V2PtS6, Ti-on-vanadium substitution in a sheet, site fraction 1/6 by HSE → density of states within about 0.4 eV of the Fermi level 0.124 states/eV per atom
InCo2Ta (110) surface (Fm-3m, #225), 4.3 Å thick by r²SCAN → mean distance to the nearest neighbour 2.511 Å, distance between the film's outermost nuclei 2.831 Å, shortest distance between two atoms 2.429 Å
Al3ZnNi4 (110) surface (P4/mmm, #123), 8.1 Å thick by HSE → work function 4.84 eV
Ba6NO3F2 (C2/m, #12) by BEEF-vdW → density of states within about 0.4 eV of the Fermi level 0.202 states/eV per atom